DFT results

Formula, Symmetry, System, Theory, ε(0)
Al1 As2 Ga1 Mg2 O2, "Pc, No. 7", -, r2SCAN, 11.8
Bi1 Ca1 Cl1 S2, "C2/m, No. 12", -, r2SCAN, 18.7
Li3 S4 Ta1, "P-43m, No. 215", -, SOGGA, 3.9
Ba2 H2 S1, "P-3m1, No. 164", pressure: 8 GPa, PBEsol, 9.5